Simulation summary

[PBEsol ΔSCF on HSE06 geometries] a-Al2O3 on a-InGa3Zn2O8, O atom (bonded to 3 Al at 1.79 to 1.97 Å; 3.6 Å from the defect's centre; 2.5 Å into the amorphous Al2O3 from the interface) at an O vacancy with added 2 H (charge +2; 0.1 Å into the amorphous Al2O3 from the interface) in a stack (remark: atoms' shifts narrowly missed their lab check; one small model of the interface; includes a wider rearrangement of the stack): core-level O 1s binding-energy shift (relative to the mean line inside the amorphous Al2O3 without the defect) = 0.40 eV, initial-state part of the O 1s shift (relative to the mean line inside the amorphous Al2O3 without the defect) = 0.64 eV, final-state (screening) part of the O 1s shift (relative to the mean line inside the amorphous Al2O3 without the defect) = -0.24 eV
[r²SCAN] monoclinic zirconium dioxide (P21/c, No. 14), Nb_Zr-C_O associate, charge -2, at a 4-fold site of O, C1 symmetry, atom: the defect's C, with 1 Nb, 3 Zr and 2 O as neighbours: on-site force constant (stiffest axis, with all other atoms held) = 25.1 eV/Å², on-site force constant (middle axis, with all other atoms held) = 16.6 eV/Å², on-site force constant (softest axis, with all other atoms held) = 13.0 eV/Å²
[DD-PBE0 on HSE06 geometries] rutile titanium dioxide, Cr_Ti center, charge 0, spin 1, about C2 symmetry, nucleus: Cr with 6 O at 1.76 to 2.08 Å, part of the defect and with the most spin: net spin on the atom (in its Voronoi cell) = 1.968 electrons
[HSE06] diamond cubic Si (Fd-3m), Au on Si's site next to Sb on Si's site, charge +1, spin 1/2, about Cs symmetry, nucleus: Sb with 3 Si at 2.53 to 2.54 Å and 1 Au at 2.61 Å, part of the defect, 4.08 Å from the atom with the most spin (remark: the ground state is unsure): net f spin on the atom (in its PAW sphere) = 0.001 electrons
[binary-encounter-Bethe (BEB) theory on G0W0 levels//ωB97X-D3(BJ)] gaseous MoH6, name: molybdenum hexahydride (remark: not checked against measurements): peak total electron-impact ionization cross section = 8.89 Å², electron energy at the peak of the ionization cross section = 64 eV
[r²SCAN] amorphous Ga-Zn oxide (Ga:Zn = 1:5), O atom (bonded to 1 Ga and 3 Zn; 2.89 Å from the defect) at interstitial H (charge -1; as H on metal; nearest metals Zn at 1.7 Å, Zn at 2.0 Å, Zn at 2.4 Å, Zn at 2.5 Å and Zn at 2.9 Å) (remark: not checked against measurements; a learned potential made the glass; usually not the lowest form at this charge; without the cell's charged background, about 0.2 eV higher per unit of positive charge; with the core hole its sign may differ): initial-state O 1s binding-energy shift (relative to its element's mean in the defect-free film) = 0.03 eV, initial-state O 1s binding-energy shift (relative to the same atom without the defect) = -0.29 eV
[ωB97M-V/SMD//B3LYP-D4 with no outer waters] aqueous [Zn(C6H15NO3)(H2O)2]²⁺, distorted octahedral, singlet, ligand bound by 3 alcohol OH and 1 amine N, protonated at coordinated alcohol O ×3; ligand, in any protonation state: triethanolamine: intrinsic atomic orbital charge on Zn = 1.55 e, intrinsic atomic orbital charge on the triethanolamine ligand = 0.30 e, mean intrinsic atomic orbital charge per water ligand = 0.08 e, intrinsic atomic orbital charge on the most positive H = 0.440 e
[r²SCAN+rVV10] RuO4 on clean Pd(111), molecular adsorption, coverage 0.95 nm⁻²: shortest bond from adsorbate O to surface Pd = 2.03 Å, largest change in Ru-O bond length on adsorption = 0.091 Å